Calculated properties

We ran DFT (LDA) on the (11-20) trigonal Ni2Ga2Al surface in No. 164 (film thickness 4.0 Å) and found that its density of states within about 0.2 eV of the Fermi level is 0.674 states/eV per atom. We ran DFT-PBEsol on the (1 0 0) ThCr2Si2-type ErFe2Ge2 surface (film thickness 3.9 Å) (remark: doubtful) and found that its density of states within about 0.2 eV of the Fermi level is 1.747 states/eV per atom. We ran TASK on the (1 1 0) tetragonal TaNiAl2 surface in No. 123 (film thickness 6.0 Å) and found that its density of states within about 0.2 eV of the Fermi level is 0.585 states/eV per atom. When the (11-20) hexagonal HfIrGe surface in No. 186 (film thickness 10.6 Å) is calculated with DFT-HSE06 (remark: doubtful: the cells may differ in a second way, such as a distortion that only some of them made, so their differences needn't come from the stated change), the density of states within about 0.2 eV of the Fermi level is 0.207 states/eV per atom. We ran BEEF-vdW on the (0 1 0) orthorhombic YPtAg surface in No. 63 (film thickness 19.0 Å) and found that its density of states within about 0.2 eV of the Fermi level is 0.452 states/eV per atom. We ran HISS on tetragonal Mg4Rh3Cu in No. 139 and found that its density of states within about 0.2 eV of the Fermi level is 0.224 states/eV per atom. We ran HSE12s on the (1 1 0) tetragonal Hf4FeSi surface in No. 124 (film thickness 9.0 Å) and found that its density of states within about 0.2 eV of the Fermi level is 0.705 states/eV per atom. When the (1 0 0) orthorhombic Ca3Pt2Au surface in No. 65 (film thickness 7.4 Å) is calculated with v2-sregTM, the density of states within about 0.2 eV of the Fermi level is 0.337 states/eV per atom. When tetragonal ZrW2MoN2 in No. 99 is calculated with DFT-HSE06, the density of states within about 0.2 eV of the Fermi level is 0.468 states/eV per atom. When the (10-10) hexagonal Ti3In3Al2 surface in No. 189 (film thickness 19.2 Å) is calculated with r2SCAN+rVV10, the density of states within about 0.2 eV of the Fermi level is 0.627 states/eV per atom. When the (100) surface of V3W3Mo2 in Immm (7.7 Å film) is calculated with DFT-r2SCAN, the density of states within about 0.2 eV of the Fermi level is 0.917 states/eV per atom. When a two-dimensional (2D) nanosheet of 2H-niobium ditelluride (number of layers: 2) is calculated with rVV10, the density of states within about 0.2 eV of the Fermi level is 1.050 states/eV per atom.